First-principles data

Task: estimate the PW6B95-D3(BJ)//ωB97X-D3(BJ) result for the product complex of the vapor-phase ligand redistribution Al(C2H5)3 + SiH2Cl2 → Al(C2H5)2Cl + SiH2ClCH2CH3 (singlet) (remark: not checked against measurements).
Answer: H − H(separated reactants) at 298 K -140.6 kJ/mol

Task: estimate the PW6B95-D3(BJ)//ωB97X-D3(BJ) result for the reactant complex of the gas-phase reaction Hf(N(CH3)2)3Cp + SiH3NHSiH3 → Hf(N(SiH3)2)(N(CH3)2)2Cp + HN(CH3)2 (singlet; second reactant: a molecular model of an imide bridge; surface modeled: silicon nitride) (remark: not checked against measurements).
Answer: H − H(separated reactants) at 298 K -34.5 kJ/mol

Task: estimate the r²SCAN-D4//ωB97X-D3(BJ) result for the product complex of the gas-phase abstraction AlH(CH3)2 + O → Al(CH3)2 + OH (triplet) (remark: not checked against measurements).
Answer: H − H(separated reactants) at 298 K -317.1 kJ/mol

Q: What does PW6B95-D3(BJ)//ωB97X-D3(BJ) give for the product complex of the gas-phase ligand exchange Ru(Me-amd)2(CO)2 + SiH2Cl2 → Ru(Me-amd)Cl(CO)2 + SiH2ClN(C(CH3)(NCH3))(CH3) (singlet; Me-amd: N,N'-dimethylacetamidinate) (remark: not checked against measurements)?
A: The H − H(separated reactants) at 298 K is -50.2 kJ/mol.

Q: What does PBE0-D3(BJ)//ωB97X-D3(BJ) give for an intermediate of the gas-phase insertion RhCl(CO)2 + SiH2 → Rh(SiH2Cl)(CO)2 (singlet, with both the old and the new bonds, off the path) (remark: not checked against measurements)?
A: The H − H(separated reactants) at 298 K is -234.7 kJ/mol.

Q: What does ωB97M-V//ωB97X-D3(BJ) give for the reactant complex of the gas-phase reaction HfCpCl3 + Si(OH)(NH2)3 → Hf(OSi(NH2)3)Cl3 + CpH (singlet; second reactant: a molecular model of a silanol on nitride; surface modeled: silicon nitride) (remark: not checked against measurements)?
A: The H − H(separated reactants) at 298 K is -108.0 kJ/mol.

Task: estimate the PBE0-D3(BJ)//ωB97X-D3(BJ) result for an intermediate in the gas-phase ligand-exchange reaction RhCl3 + AlI3 → RhCl2I + AlClI2 (singlet, with both the old and the new bonds) (remark: not checked against measurements; a ground state's spin is unsure).
Answer: H − H(separated reactants) at 298 K -229.5 kJ/mol

Q: What does PW6B95-D3(BJ)//ωB97X-D3(BJ) give for the reactant complex of the gas-phase silylation CuI + Si2H6 → Cu(SiH3) + SiH3I (singlet) (remark: not checked against measurements)?
A: The H − H(separated reactants) at 298 K is -93.2 kJ/mol.

Q: What does PBE0-D3(BJ)//ωB97X-D3(BJ) give for the reactant complex of the gas-phase oxidative addition Rh(hfac)(CO) + NH3 → RhH(hfac)(NH2)(CO) (singlet; hfac: hexafluoroacetylacetonate) (remark: not checked against measurements)?
A: The H − H(separated reactants) at 298 K is -179.1 kJ/mol.

Q: What does r²SCAN-D4//ωB97X-D3(BJ) give for the reactant complex of the gas-phase abstraction Al(CH3CH(CH3)O)(CH3)2 + OH → Al(CH3CH(CH3)O)(CH2)(CH3) + H2O (doublet) (remark: not checked against measurements)?
A: The H − H(separated reactants) at 298 K is -232.0 kJ/mol.

Task: estimate the ωB97M-V//ωB97X-D3(BJ) result for the reactant complex (RC) of the protolysis IrCl3(g) + CH3OH(g) → Ir(CH3O)Cl2(g) + HCl(g) (triplet) (remark: not checked against measurements; strong spin-orbit coupling is left out).
Answer: H − H(separated reactants) at 298 K -132.1 kJ/mol

Task: estimate the ωB97M-V//ωB97X-D3(BJ) result for the prereactive complex (MoOCl4 + B(OH)(OSiH3)2 → MoO(OB(OSiH3)2)Cl3 + HCl, gas phase) (singlet; second reactant: a molecular model of boron's hydroxyl; surface modeled: silica) (remark: not checked against measurements).
Answer: H − H(separated reactants) at 298 K -49.0 kJ/mol

Q: What does ωB97M-V//ωB97X-D3(BJ) give for the reactant complex (RC) for the addition reaction MoO2Br2 + NH3 → MoO(NH2)(OH)Br2 in the gas phase (singlet) (remark: not checked against measurements)?
A: The H − H(separated reactants) at 298 K is -66.0 kJ/mol.

Q: What does PBE0-D3(BJ)//ωB97X-D3(BJ) give for the entrance-channel complex of the gas-phase RuF5 + BH3 → RuHF4 + BH2F exchange reaction (quartet) (remark: not checked against measurements)?
A: The H − H(separated reactants) at 298 K is -68.3 kJ/mol.

Task: estimate the r²SCAN-D4//ωB97X-D3(BJ) result for the reactant complex of the gas-phase protolysis PtCl2(CO)2 + HCOOH → Pt(HCOO)Cl(CO)2 + HCl (singlet) (remark: not checked against measurements).
Answer: H − H(separated reactants) at 298 K -34.8 kJ/mol

Q: What does r²SCAN-D4//ωB97X-D3(BJ) give for the reactant complex (RC) of the protolysis TaI5(g) + HCOOH(g) → Ta(HCOO)I4(g) + HI(g) (singlet) (remark: not checked against measurements)?
A: The H − H(separated reactants) at 298 K is -70.1 kJ/mol.